Simulation summary

Task: estimate the HSE06 on r²SCAN geometries result for an O atom (bonded to 2 In and 1 Ga at 1.82 to 2.22 Å) (the higher in coupling of 2 such) in amorphous InGaZnO4 with a low mass density of 4.75 g cm⁻³ (undefected host, quenched structure no. 2) (remark: such values missed their lab check; a learned potential made the glass).
Answer: ¹⁷O quadrupole coupling C_Q (eQV_zz/h) 5.62 MHz